[HSE06 on r²SCAN geometries] amorphous Ga2O3, Ga atom (neighbours O at 1.83, 1.87 and 1.87 Å; H at 1.69 Å; nearest metal Ga at 2.99 Å; 1.69 Å from the defect) at an O vacancy holding one H (charge +1; as H on metal; the missing O was bonded to 3 Ga; nearest metals Ga at 1.7 Å, Ga at 1.9 Å, Ga at 2.8 Å, Ga at 2.9 Å and Ga at 3.2 Å) (remark: such values missed their lab check; a learned potential made the glass; the sign means little, as η is near 1): nuclear quadrupole coupling constant C_Q of ⁷¹Ga = -11.0 MHz, asymmetry parameter η of the electric field gradient tensor = 0.97
[DFT-r2SCAN] indium gallium oxide (amorphous, 1 In per 2 Ga), Ga atom (bonded to 4 O and 1 H; to 5 O without the defect; 1.89 Å from the defect) at an O vacancy holding one H (charge +1; as H on metal; the missing O was bonded to 1 In and 2 Ga; nearest metals Ga at 1.8 Å, Ga at 1.9 Å, In at 2.1 Å, Ga at 3.0 Å and Ga at 3.3 Å) (remark: such values missed their lab check; a learned potential made the glass): nuclear quadrupole coupling constant C_Q of ⁷¹Ga = -18.0 MHz, asymmetry parameter η of the electric field gradient tensor = 0.70